DFT results

r2SCAN+rVV10 predicts that a slab model of the tetragonal HfO<sub>2</sub> (110) surface (P42/nmc, free-standing, 6 cation layers) (reference cell for hkl: 3.6 × 3.6 × 5.2 Å, adsorbate loading per face: 2 NH<sub>3</sub> per 26 Å²) (remark: not checked against measurements; it may have no barrier to the lower form; only metastable) has a mean interplanar spacing of cation planes 1 and 2 over both film surfaces, indexed from each surface inwards of 2.482 Å, a mean interplanar spacing of cation planes 2 and 3 over both film surfaces, indexed from each surface inwards of 2.537 Å and a mean interplanar spacing of cation planes 3 and 4 over both film surfaces, indexed from each surface inwards of 2.523 Å.
ωB97X-D3(BJ) predicts that the reactant complex of the gas-phase protolysis In(OH)2F + H2O → In(OH)3 + HF (singlet) has an In–F separation for the bond that undergoes scission in the reaction of 1.97 Å, a Mayer bond order of the In–F bond broken in the reaction of 0.77, a H–O separation for the bond that undergoes scission in the reaction of 0.97 Å, a Mayer bond order of the H–O bond broken in the reaction of 0.94, an indium–oxygen distance for the bond that the reaction forms of 2.30 Å and an In-O Mayer bond order (bond formed by the reaction) of 0.36.
harmonic transition-state theory on r2SCAN+rVV10//rev-vdW-DF2 predicts that SiF<sub>2</sub>CH<sub>3</sub>* → SiFCH<sub>3</sub>* + F* on Si/Ti-terminated Ti<sub>5</sub>Si<sub>3</sub>(0001) (remark: the same calculation in rev-vdW-DF2 missed its lab check on barriers; run without spin, with rev-vdW-DF2's change with spin added; the program warned about an electronic state) has a decadic logarithm of the forward rate coefficient in s⁻¹ at 200 °C of -0.1, a decadic logarithm of the forward rate coefficient in s⁻¹ at 300 °C of 2.1, a decadic logarithm of the forward rate coefficient in s⁻¹ at 400 °C of 3.7 and a log10 of the reverse rate coefficient in s⁻¹ per surface site at 300 °C, for unit coverages of the reacting species of -3.8.
optB88-vdW//rev-vdW-DF2 predicts that the reaction N2H4* + I* → NH2NH* + HI* on Cu(111) (remark: the same calculation in rev-vdW-DF2 missed its lab check; the path's real top is probably higher; a lower minimum lies just before the saddle; only an estimate, as no saddle converged) has an activation barrier with respect to the separately adsorbed reactants of 1.74 eV.
HISS gives Fe on Y's site in cubic Y2O3 in Ia-3 (on the Y site with 6 O neighbours at a mean 2.28 Å, net spin 4 μB at charge -1 and 3 μB at charge -2, in a metastable form at charge -1) (remark: such values missed their lab check) a structural relaxation energy of the q = -1 state from the atomic positions of the q = -2 state of 1.45 eV, a S (q = -1, from the q = -2 geometry) of 54, a 1D effective phonon energy ħΩ, charge -1, -1/-2 CCD of 23 meV and a 1D effective phonon energy ħΩ, charge -2, -1/-2 CCD of 27 meV.
r2SCAN+rVV10 gives scandium-doped wurtzite Zn<sub>0.67</sub>Mg<sub>0.33</sub>O (8.33% of the cation sites) with 4.17% compensating cation vacancies (relaxed lattice parameters and positions (zero stress), one Zn<sub>26</sub>Mg<sub>16</sub>Sc<sub>4</sub>O<sub>48</sub> SQS, no configurational averaging) an effective coordination number of Zn of 4.0, a d<sub>mean</sub>(Zn), bond length of 1.971 Å, an effective coordination number of Mg of 4.0, a d<sub>mean</sub>(Mg), bond length of 1.967 Å, an effective coordination number of Sc of 4.2 and a d<sub>mean</sub>(Sc), bond length of 2.018 Å.
PBEsol on r2SCAN+rVV10 geometries predicts that a free-standing (010) slab of polar orthorhombic (Pca21) Hf<sub>0.5</sub>Zr<sub>0.5</sub>O<sub>2</sub> with 6 cation layers (polar axis c, Hf and Zr in alternate planes, 2×1 cell, bare, doped with 1 Ti for Hf per 53 Å² cell, dopants in the outermost cation layer) (remark: not checked against measurements) has an energy to dissolve rutile TiO<sub>2</sub> in the host and precipitate monoclinic HfO<sub>2</sub> of -0.605 eV per Ti and a Δ(E<sub>vac</sub>,near − E<sub>vac</sub>,far) on doping (faces near to and far from the dopants) of -0.17 eV.
rev-vdW-DF2 predicts that O<sub>2</sub> adsorbed on Al/Cu-terminated θ-CuAl<sub>2</sub> (101) slab (remark: some starts fell apart, so it may be short-lived) has a ΔZPVE on adsorption of 0.04 eV, a q<sub>ads</sub> (Bader) of -1.67 e, a ΔΦ upon adsorption (1 adsorbate per 1.41 nm²) of 0.30 eV and an upper end of the adsorbate's harmonic vibrational spectrum of 604 cm⁻¹.